Calculated properties

Calculations on the initial uptake of MoCl5 after the inhibitor aniline (100 Pa; a layer with a one-molecule gap in each cell wherever it stays) on bare W(110) versus amorphous Si3N4 with 4.3 NH2 and 4.3 NH per nm² (precursor at 10 Pa) with transition-state theory on optB88-vdW//r²SCAN+rVV10 (no better than guessing on published processes) (remark: r2SCAN+rVV10 missed its lab check on sticking probabilities; first steps on ideal surfaces, not a film's selectivity; one patch of a glass that a learned potential made; the slab has a lower form; this approach missed its lab check on selectivity; uptake on Si3N4 may be too high; uptake on W(110) may be too high) yield a log10 of the uptake rate on W(110) over that on Si3N4 (250 °C) of 0.0, a log10 of the uptake rate on W(110) over that on Si3N4 (400 °C) of 0.0 and a log10 of the uptake rate on W(110) over that on Si3N4 (550 °C) of 0.4.